compound & symmetry & system & method & remark & result \\
\hline
a free-standing (011) film of 8 cation layers cut from polar orthorhombic (Pca21) ZrO2 & - & polar axis c, with 1 × (NH2⁻ added on the positive face and H⁺ added on the negative face) per 38 Å² cell & r²SCAN+rVV10 & not checked against measurements & mean bond length in cation plane 1 from the P+ surface 2.107 Å; mean bond length in cation plane 2 from the P+ surface 2.144 Å; mean bond length in cation plane 3 from the P+ surface 2.152 Å; mean bond length in cation plane 4 from the P+ surface 2.148 Å; mean bond length in cation plane 5 from the P+ surface 2.147 Å; mean bond length in cation plane 6 from the P+ surface 2.145 Å \\
CH₃C* → CH₃* + C* on Al/Sc-terminated Al₃Sc(111) & - & - & RPBE//rev-vdW-DF2 & - & activation energy (E_a) relative to the adsorbed reactant state 1.82 eV \\
Cu(111) surface carrying 27.3 adsorbed oxygen atoms per nm², with no termination before adsorption & - & reaction O(g) → O(surface), 0.66 nm² slab cell & rev-vdW-DF2//r²SCAN+rVV10 & r2SCAN+rVV10 missed its lab check; a rebuilt layer, which a real surface needn't reach; its electronic state is in doubt & cumulative average reaction energy up to this coverage, starting from zero -4.42 eV \\
H_fcc/Ru(0001) at θ_H = 1 & - & C atom (in C11H24N3Zr, which has no bond to the surface; bonded to H, 2 C and Zr; one of 5 alike) of reacted ZrCp(NMe2)3 (turned into C11H24N3Zr (with H from the slab, with no bond to the surface)), adsorbed at a surface density of 0.99 × 10¹⁴ per cm² & r²SCAN ΔSCF on r²SCAN+rVV10 geometries & its lab check passed, but had no case like this; other products may be lower; the hole is probably overscreened in this small cell; a charge-transfer final state, so the main line may lie higher & C 1s binding energy (referenced to the Fermi level, calibrated to one measured line) 285.65 eV \\
gaseous La(iPrCp)2⁻ & - & singlet, anion of: bis(isopropylcyclopentadienyl)lanthanum & B2GP-PLYP-D3(BJ)//ωB97X-D3(BJ) & a ground state's spin is unsure & electronic energy difference (triplet minus singlet) 0.06 eV \\
gas-phase dissociative ionization e⁻ + GaH2(OEt) → GaH2⁺ + OEt + 2 e⁻ & - & - & r²SCAN-D4//ωB97X-D3(BJ) & not checked against measurements; a structure keeps a stray imaginary mode & thermochemical threshold at 0 K 10.94 eV \\
polar orthorhombic HfO₂ (space group 29) with cation-site Nd at 18.8% and compensating O vacancies on 4.69% of the O sublattice & - & σ = 0, Hf₂₆Nd₆O₆₁ SQS (one configuration), monodomain, direction 1 = longest axis, direction 3 = +P defined from the fluorite structure & PBEsol & not checked against measurements; the polar phase is strongly distorted & C11 342 GPa; C22 352 GPa; C33 351 GPa; C23 131 GPa; C13 118 GPa; C12 131 GPa \\
a-Si₃N₄ with 4.3 NH₂/nm² and 4.3 NH/nm² & - & reaction N-H* + Ru(tmm)(CO)3 → N-Ru(CO)3(tmm·H)* (Ru(tmm)(CO)3 = tricarbonyl(trimethylenemethane)ruthenium) at a full inhibitor layer of methanesulfonic acid (bound by MeSO3H + NH2* → CH3SO3* + NH3; 3.4 per nm²), 1.16 nm² slab cell, gas phase at 10 Pa & transition-state theory on ωB97M-V//r²SCAN+rVV10 & not checked against measurements; a higher saddle may lie on the way; from a constrained structure, not a true saddle; its edge-sharing tetrahedra may be unusually reactive; one patch of a glass that a learned potential made; the slab has a lower form; the true top may be higher; with estimated vibrations & log10 of the rate constant from the adsorbed state in s⁻¹ at 250 °C -15.4 \\
HCl adsorbed at bare 4H-SiC (112̄0) & - & molecular adsorption, coverage 0.93 nm⁻² & r²SCAN+rVV10 & at best metastable, as a reacted form is lower in r2SCAN+rVV10 & surface distortion energy 0.05 eV; E(adsorbate in adsorbed geometry) − E(relaxed free adsorbate) 0.00 eV; adsorbate-surface interaction energy E_int at the adsorbed geometry -0.56 eV; nonlocal correlation contribution to the adsorption energy (dispersion) -0.16 eV; ΔZPE_ads 0.05 eV; highest harmonic ν̃ of the adsorbate 2817 cm^-1 \\
2H-WSe₂ & P6₃/mmc & Ni-for-W substitution & HSE06 & - & d_min(Ni–Se), q = -2 2.30 Å; displacement of Ni from the lattice site in charge state -2 0.68 Å \\
CF₃CO* → CF₃* + CO* on Rh(111) precovered with 6.0 O atoms/nm² & - & slab cell with a surface area of 1.01 nm² & RPBE//rev-vdW-DF2 & the layer rearranges into a higher form than its reference, and a lower one may exist & activation energy (E_a) relative to the adsorbed reactant state 1.43 eV; reverse E_a relative to isolated adsorbed products 2.40 eV; change in apparent activation energy relative to the clean surface, both measured from the gas phase 0.50 eV \\
amorphous InGaZnO4 of low density (4.75 g/cm³) & - & Zn atom (neighbours O at 1.86, 1.88 and 2.02 Å; H at 1.65 Å; nearest metal Ga at 3.06 Å; 1.65 Å from the defect) at interstitial H (charge 0; as H on metal; nearest metals Zn at 1.6 Å, In at 2.1 Å, Zn at 3.2 Å, In at 3.5 Å and Ga at 3.6 Å) & LAK on r²SCAN geometries & a learned potential made the glass; the structure isn't a minimum in HSE06; this form is never the stable one in HSE06 & site-projected s spin magnetisation (PAW sphere) -0.018 electrons; atomic p spin population (PAW sphere) 0.008 electrons; on-site d spin population (PAW sphere) 0.113 electrons \\
vapor-phase conversion of CuI into CuH₂I via H₂ oxidative addition & - & - & transition-state theory with Eckart tunneling on r²SCAN-D4//ωB97X-D3(BJ) & the same calculation in ωB97M-V missed its lab check on rates; needs a change of spin, so may be far slower; may be far slower at low pressure; a path in another spin may be far faster & log10 of the high-pressure-limit rate constant (cm³ molecule⁻¹ s⁻¹) for the triplet pathway at 100 °C -44.2; log10 of the high-pressure-limit rate constant (cm³ molecule⁻¹ s⁻¹) for the triplet pathway at 200 °C -37.0; log10 of the high-pressure-limit rate constant (cm³ molecule⁻¹ s⁻¹) for the triplet pathway at 300 °C -32.3; log10 of the high-pressure-limit rate constant (cm³ molecule⁻¹ s⁻¹) for the triplet pathway at 400 °C -28.9 \\
the gas-phase dissociation PtCp(OH) → Pt(OH) + Cp & - & - & B2GP-PLYP-D3(BJ)//ωB97X-D3(BJ) & not checked against measurements & bond strength (BDE, 0 K) 3.74 eV \\
clean molybdenum (110) surface & - & full inhibitor layer of 1,3-diisopropylimidazol-2-ylidene (bound by IiPr → C9H15N2* + ½ H2), 1.54 nm² slab cell, inhibitor loading 2.0 molecules/nm² & optB88-vdW//r²SCAN+rVV10 & r2SCAN+rVV10 missed its lab check on layers' densities and losses & average energy change of the reaction per molecule -2.61 eV; reaction energy for refilling the vacancy left by the most weakly bound molecule -2.11 eV \\
gaseous CoBr2 & - & name: cobalt dibromide & PBE0-D3(BJ)//ωB97X-D3(BJ) & not checked against measurements; a ground state's spin is unsure & ionization energy (adiabatic) 9.96 eV \\